DFT results

According to PBEsol at r²SCAN's lattice, a complex of an interstitial O atom and a substitutional As impurity (O$_{\mathrm{i}}$–As$_{\mathrm{Si}}$) in diamond cubic Si (Fd$\bar{3}$m, #227) (charge +1, Cs symmetry, local vibrational mode: the 2nd highest of 2, mostly of atoms other than the defect's O) has a harmonic vibrational frequency (64-site supercell, single k-point) of 618 cm-1.
According to ωB97X-D3(BJ), gaseous InCl2I (name: dichloroiodoindium) has a harmonic wave number ν̃ of vibration 1 of 6 in order of increasing energy of 67 cm-1, a harmonic wave number ν̃ of vibration 2 of 6 in order of increasing energy of 90 cm-1, a harmonic wave number ν̃ of vibration 3 of 6 in order of increasing energy of 93 cm-1, a harmonic wave number ν̃ of vibration 4 of 6 in order of increasing energy of 228 cm-1, a harmonic wave number ν̃ of vibration 5 of 6 in order of increasing energy of 385 cm-1 and a harmonic wave number ν̃ of vibration 6 of 6 in order of increasing energy of 404 cm-1.
According to GGA-PBEsol, the band of the O-H stretch of hydrogen-bonded OH bonded to Si (the lower in wavenumber of 2 such; one mode per cell) at the reacting site before the step O-H* + SiMe2(NMe2)2 → O-SiMe(NMe2)2* + CH4 on amorphous SiO2 with 4.1 OH per nm² (1.5 nm² cell) (remark: such values missed their lab check in r2SCAN+rVV10; one small patch, and a learned potential made the glass) has a wave number (harmonic) of 3166 cm-1.
According to r²SCAN+rVV10, the band of the Hf-Cl stretch of Cl bonded to Hf (one mode per cell) at the reacting site after the step HfCl4 → HfCl3* + Cl* on clean (0001) face of α-phase Al$_{2}$O$_{3}$ (A$_{cell}$ = 1.4 nm²) (remark: such values missed their lab check in r2SCAN+rVV10; the product may have lower forms; less sure, as it couples to atoms that were held) has a wave number (harmonic) of 379 cm-1.
At the r²SCAN+rVV10 level, a gain peak (mostly the bend of NH bonded to Hf and Si) in the infrared difference spectrum (after less before, reacting groups only, field normal to the surface, 20 cm-1 line width) of the step N-H* + HfCp(NMe2)3 → N-Hf(C5H5)(NMe2)2* + HNMe2 on β-Si$_{3}$N$_{4}$(0001) with 6.0 NH$_{2}$/nm² and 6.0 NH/nm² (A$_{cell}$ = 1.5 nm²) (remark: such values missed their lab check in r2SCAN+rVV10; the product may have lower forms) shows a wave number (harmonic) of 1121 cm-1.
At the rev-vdW-DF2 level, the band of the rock of CH3 bonded to N (mixed with the antisymmetric N-C stretch of CH3 bonded to N; the 2nd highest in wavenumber of 4 such; 13 modes per cell) at the reacting site after the step Hf(NMe2)4 → Hf(NMe2)3* + NMe2* on Ru(0001) with no preadsorbed species (A$_{cell}$ = 1.0 nm²) (remark: such values missed their lab check in r2SCAN+rVV10; the product may have lower forms) shows a harmonic vibrational frequency (intensity-weighted average) of 1057 cm-1.
At the HSE06 at r²SCAN's lattice level, a complex of a substitutional S impurity at the O site and a substitutional In impurity at the Hf site (SO–InHf) in monoclinic HfO$_{2}$ (charge +3, at a 4-fold site of O, C1 symmetry, local vibrational mode: the highest of 2, mainly a stretch of O-S) (remark: its lab check passed, but had no case like this; may lie within the host's longitudinal optical band) shows a wave number within the harmonic approximation of 903 cm-1.